{"compound": "reaction NiH(tmeda)Cl* → Ni(tmeda)Cl* + H* on Al-terminated Ni2Al3(10-11)", "system": "tmeda: tetramethylethylenediamine", "method": "rev-vdW-DF2", "Ni-H distance in the transition state (breaking bond) [Å]": 2.88, "magnitude of the transition state's imaginary frequency (rigid slab) [cm-1]": 447, "net Bader charge on the adsorbate in the transition state [e]": -2.89, "zero-point correction to the forward barrier [eV]": -0.07}